{"compound": "M'-lutetium tantalate", "space_group": "P2/c", "method": "MACE-MPA-0 (machine-learned potential)", "remark": "doubtful: this method may have relaxed the cell to another structure than the given one", "GH [GPa]": 58.47, "Young's modulus (Voigt–Reuss–Hill average) [GPa]": 153.3}